crystal	symmetry	system	method	remark	result
Ti5Cu3	Im-3m	-	PBEsol	doubtful: the average over energy may be far from the value at the Fermi level itself, and can even change the other way	DOS near EF (about ±0.4 eV) 1.507 states/eV per atom
Hf4Zr3C7	R3m	neutral missing C atom (site 5 of 7), 42-site supercell	r2SCAN	-	DOS near EF (about ±0.4 eV) 0.140 states/eV per atom
Sr3Ag2Zn2P4	P-3m1	Sb incorporated on the P sublattice (3-fold site), 1 out of 12	r2SCAN	doubtful	DOS near EF (about ±0.4 eV) 0.096 states/eV per atom
AlB2-type HfB2	P6/mmm	Mo substituting for Hf, 1 in 8	LDA+SOC	-	DOS near EF (about ±0.4 eV) 0.162 states/eV per atom
MoCu5	R32	-	HISS	-	DOS near EF (about ±0.4 eV) 0.327 states/eV per atom; spin polarisation in the vicinity of the Fermi level -1.98 %; maximum atom-resolved spin moment 2.521 μ_B
TaMn2Si	Fm-3m	Ga incorporated on the Si sublattice, 1 out of 8	r2SCAN	-	DOS near EF (about ±0.4 eV) 0.614 states/eV per atom; spin polarisation in the vicinity of the Fermi level -92.66 %; total spin moment ms of the cell 9 μ_B; maximum atom-resolved spin moment 0.820 μ_B
Sr2CaCu2	P4/mbm	neutral Sr-on-Ca antisite, 30-atom cell	r2SCAN+SOC	-	DOS near EF (about ±0.4 eV) 0.627 states/eV per atom
In3GaP2Sb2	R3m	-	r2SCAN	-	DOS near EF (about ±0.4 eV) 0.033 states/eV per atom
ScFe4Ga4Al4	I4/mmm	Tl incorporated on the Al sublattice, Tl doping level: 6.25%	PBEsol	-	DOS near EF (about ±0.4 eV) 0.577 states/eV per atom; spin polarisation in the vicinity of the Fermi level -26.63 %; total spin moment ms of the cell 21.1 μ_B; maximum atom-resolved spin moment 1.501 μ_B
V2W3C2N3	P3m1	-	HSE12	-	DOS near EF (about ±0.4 eV) 0.132 states/eV per atom
ordered TaW2.5Mo0.5	Pbam	neutral missing W atom (site 2 of 3), 32-site supercell	PBEsol	-	DOS near EF (about ±0.4 eV) 0.562 states/eV per atom
MgRh4Al3	P4/mmm	neutral He at an interstitial site, 32-site supercell	r2SCAN+SOC	-	DOS near EF (about ±0.4 eV) 0.188 states/eV per atom